Simulation summary

r2SCAN + SOC run on Mn2CoGa [Imm2] finished: m_orb(Co) for M ∥ a = 0.056 Bohr magnetons, m_orb(Co) for M ∥ b = 0.050 Bohr magnetons